Simulation summary

With RPBE//rev-vdW-DF2, we obtain for the reaction between adsorbed cyclopentadienyl and an adsorbed oxygen atom on ruthenium (0001) giving cyclo[CCHCHCHCH] and OH (both adsorbed) (remark: not checked against measurements) a ΔE of reaction with adsorbates at infinite separation of 1.06 eV. Calculations on the reaction CH3NH2* → CH3NH* + H* on Si-terminated PtSi(011) (axes b < a < c) with RPBE//rev-vdW-DF2 (remark: not checked against measurements) yield a ΔE of reaction with adsorbates at infinite separation of -0.57 eV. With optB88-vdW//r²SCAN+rVV10, we obtain for the reaction HfCpCl3 → Hf(C5H5)Cl2* + Cl* (HfCpCl3 = trichloro(cyclopentadienyl)hafnium) on W(110) (clean surface) (surface cell area 1.13 nm²) (remark: not checked against measurements) a reaction energy before product desorption, relative to the separated reactants of -2.82 eV. With r²SCAN+rVV10, we obtain for the reaction [C5H7O2]* + Ru(C6H6)(chd) → [C5H7O2]Ru(C6H6)* + chd (Ru(C6H6)(chd) = (benzene)(1,3-cyclohexadiene)ruthenium) at a full inhibitor layer of acetylacetone (enol) (bound by Hacac + NH2* → C5H7O2* + NH3; 3.4 per nm²) on amorphous Si3N4 with 4.3 NH2 and 4.3 NH per nm² (1.16 nm² cell) (remark: not checked against measurements; its edge-sharing tetrahedra may be unusually reactive; one patch of a glass that a learned potential made; the slab has a lower form) a reaction energy including product desorption, relative to the separated reactants of 2.78 eV. With optB88-vdW//rev-vdW-DF2, we obtain for the decomposition of SiH2F2* into SiHF2* and H* over Si/Ti-terminated TiSi2(131) in the C54 phase (lattice constants ordered a < b < c) (remark: not checked against measurements) a ΔE of reaction with adsorbates at infinite separation of -0.46 eV. Calculations on the reaction Ru(PhEt)(Et-chd·H)* + H2 → RuH(PhEt)* + Et-chd·H2 on amorphous Al2O3 with 7.2 OH per nm², carrying the product of O-H* + Ru(PhEt)(Et-chd) → O-Ru(PhEt)(Et-chd·H)* (1.11 nm² cell) with r²SCAN+rVV10 (remark: not checked against measurements; one patch of a glass that a learned potential made; the slab has a lower form) yield a reaction energy before product desorption, relative to the separated reactants of -1.14 eV, a reaction energy including product desorption, relative to the separated reactants of -0.99 eV and a desorption energy of the gaseous by-product of 0.14 eV. Calculations on the reaction SiHBr3* → SiBr3* + H* on Si-terminated TiSi(210) (axes b < c < a) with rev-vdW-DF2 (remark: not checked against measurements) yield a ΔE of reaction with adsorbates at infinite separation of -0.40 eV. Calculations on H–I bond scission of HI* to H* + I* over the Al/Sc termination of Al3Sc(111) with r²SCAN+rVV10//rev-vdW-DF2 (remark: not checked against measurements) yield a ΔE of reaction with adsorbates at infinite separation of -1.99 eV. Calculations on Ir(111): cyclo[C(CHCH)CHCHCHCH]* → cyclo[C(CHC)CHCHCHCH]* + H* with r²SCAN+rVV10//rev-vdW-DF2 (remark: not checked against measurements) yield a ΔE of reaction with adsorbates at infinite separation of 0.03 eV. With optB88-vdW//r²SCAN+rVV10, we obtain for the reaction benzaldehyde → benzaldehyde* (bound by its C and its O) on amorphous HfO2 with 6.7×10¹⁴ OH/cm² (surface cell area 1.19 nm²) (remark: not checked against measurements; one patch of a glass that a learned potential made) a reaction energy before product desorption, relative to the separated reactants of -0.80 eV. Calculations on the reaction Mo(MeCp)(CO)2(NO) → C8H6MoNO3* + H* (by C-H scission; Mo(MeCp)(CO)2(NO) = dicarbonyl(methylcyclopentadienyl)(nitrosyl)molybdenum) on Cu(111) (clean surface) (surface cell area 0.88 nm²) with RPBE//r²SCAN+rVV10 (remark: not checked against measurements) yield a reaction energy before product desorption, relative to the separated reactants of 1.61 eV. Calculations on the reaction CH3C(CH)OH* → CH3C(CH)O* + H* on Mo(110) with r²SCAN+rVV10//rev-vdW-DF2 (remark: not checked against measurements) yield a ΔE of reaction with adsorbates at infinite separation of -1.15 eV. With HSE06-D3(BJ)//r²SCAN+rVV10, we obtain for the reaction Ru(PhEt)(Et-chd·H)* + H2 → RuH(PhEt)(Et-chd·H)* + H* (with that H on an atom that held the fragment) on methylated amorphous SiO2 (a model of SiOCH), with 2.8 Si-CH3 and 1.4 OH per nm², carrying the product of O-H* + Ru(PhEt)(Et-chd) → O-Ru(PhEt)(Et-chd·H)* (surface cell area 1.45 nm²) (remark: not checked against measurements; a product has no bond to the surface, and might desorb; one patch of a glass that a learned potential made; other bonds change too; the slab may have a lower form) a reaction energy before product desorption, relative to the separated reactants of -0.81 eV. With PBE0-D3(BJ) on r²SCAN+rVV10 geometries, we obtain for the reaction Si-Si + NH3 → Si-NH2 + H-Si of one molecule with one Si-Si bond in hydrogenated amorphous silicon (a-Si:H) containing 10% hydrogen (H12Si108 supercell) (typical-bond average, N = 3) (remark: the same calculation in r2SCAN+rVV10 missed its lab check on reaction energies; a learned potential made the glass; some cells of the glass have a lower form; many such bonds gave no path; at some sites the search may have missed a lower form) a reaction energy relative to the gas-phase molecule and the pristine glass (negative = exothermic) of 1.34 eV. Calculations on decomposition of adsorbed CCHCC to adsorbed CHC and adsorbed C2 on the Co(0001) surface with RPBE//rev-vdW-DF2 (remark: not checked against measurements) yield a ΔE of reaction with adsorbates at infinite separation of 0.28 eV. Calculations on decomposition of adsorbed Ti(NH2)(HI)I2 to adsorbed Ti(NH2)I2 and adsorbed HI on N/Ti-terminated TiN(100) with RPBE//rev-vdW-DF2 (remark: this method puts whole depositions too far uphill; a bond is so stretched that an adsorbate may be little more than its pieces) yield a ΔE of reaction with adsorbates at infinite separation of -0.08 eV. With rev-vdW-DF2//r²SCAN+rVV10, we obtain for the reaction O-H* + Ru(C6H6)(chd) → O-Ru(chd)(C6H6·H)* (Ru(C6H6)(chd) = (benzene)(1,3-cyclohexadiene)ruthenium) on Cu2O(100) with 5.6 bridging OH per nm² (a model of copper's native oxide) (1.43 nm² cell) (remark: not checked against measurements) a reaction energy before product desorption, relative to the separated reactants of 0.42 eV. With rev-vdW-DF2, we obtain for *Rh(CH2CHCHCH2) + *O → *Rh(CH2CHCCH2) + *OH on Rh(211) (remark: this method puts whole depositions too far uphill) a ΔE of reaction with adsorbates at infinite separation of 0.03 eV. Calculations on the reaction Ti(N(CH3)2)2(Cp)* → Ti(N(CH3)2)2* + (Cp)* on Al-terminated γ-TiAl(110) with optB88-vdW//rev-vdW-DF2 (remark: this method puts whole depositions too far uphill) yield a ΔE of reaction with adsorbates at infinite separation of 0.64 eV. Calculations on the reaction Si-N + H2O → Si-OH + H-N of one molecule with one Si-N bond in a-SiCN:H (39 at.% H, Si36N22C28H54) (at one reaction site screened for a low transition-state energy, with a 1.77 Å bond, first shell of attacked Si: 2 N and 2 C, of leaving N: 1 H and 2 Si at 116° and 118° from that bond) with r²SCAN on r²SCAN+rVV10 geometries (remark: the same calculation in r2SCAN+rVV10 missed its lab check on reaction energies; the glass is a bond-switching model) yield a reaction energy relative to the gas-phase molecule and the pristine glass (negative = exothermic) of -0.87 eV. Calculations on CH2N* → HCN* + H* on the Si-terminated NbSi2(10-12) surface with r²SCAN+rVV10//rev-vdW-DF2 (remark: not checked against measurements; the surface itself rearranges) yield a ΔE of reaction with adsorbates at infinite separation of -0.01 eV. Calculations on the reaction Mo(N(CH3)2)3(NH3)* → Mo(N(CH3)2)2(NH3)* + N(CH3)2* on Mo/N-terminated β-Mo2N(001) with optB88-vdW//rev-vdW-DF2 (remark: this method puts whole depositions too far uphill) yield a ΔE of reaction with adsorbates at infinite separation of -0.92 eV. With RPBE//rev-vdW-DF2, we obtain for CH3C* → CH2C* + H* on the Si-terminated NiSi2(111) surface (remark: not checked against measurements) a ΔE of reaction with adsorbates at infinite separation of 0.06 eV. With r²SCAN+rVV10//rev-vdW-DF2, we obtain for the elementary step SiCl2* → SiCl* + Cl* at the Ni/Si-terminated (111) surface of NiSi (remark: not checked against measurements) a ΔE of reaction with adsorbates at infinite separation of -1.06 eV.